{"formula": "Pt2BiSbSe2", "sg": "Pm", "xc": "r²SCAN", "formation energy referenced to the Pmn21 phases of PtSbSe and PtBiSe [meV/atom]": -0.546}